Calculated properties

According to r2SCAN meta-GGA, the (100) surface of Sc3AlN4 (space group I4/mmm) (6.6 Å film) has an ionization potential of 3.73 eV.